First-principles data

Task: estimate the PBE+D3(BJ) result for 1T-tantalum disulfide.
Answer: density of states within about 0.4 eV of the Fermi level 0.437 states/eV per atom

Q: What does PBEsol+D3(BJ) give for S on a lattice site in phosphorus [Cmce] (1 in 24)?
A: The density of states within about 0.4 eV of the Fermi level is 0.173 states/eV per atom.

Q: What does rev-vdW-DF2 give for 4H-NbSe2 [P-6m2]?
A: The density of states within about 0.4 eV of the Fermi level is 0.742 states/eV per atom.

Task: estimate the SCAN result for Pt5Ba [P6/mmm] (remark: doubtful: the average over energy may be far from the value at the Fermi level itself, and can even change the other way).
Answer: density of states within about 0.4 eV of the Fermi level 0.587 states/eV per atom

Q: What does PW91 give for TiIrO4 [Cmmm]?
A: The density of states within about 0.4 eV of the Fermi level is 0.346 states/eV per atom.

Q: What does r2SCAN+SOC give for Bi substituting for Sn (next to 4 Ge) in Sn2GeSi [P3m1] (1 in 16)?
A: The density of states within about 0.4 eV of the Fermi level is 0.171 states/eV per atom.

Task: estimate the rev-vdW-DF2 result for a Cu substitutional on Pd (14-fold site) in Pd2WTiSi4 [P4/mmm] (1 in 8).
Answer: density of states within about 0.4 eV of the Fermi level 0.459 states/eV per atom

Task: estimate the SCAN result for Ti3Ta3Al2C4 [P3m1].
Answer: density of states within about 0.4 eV of the Fermi level 0.302 states/eV per atom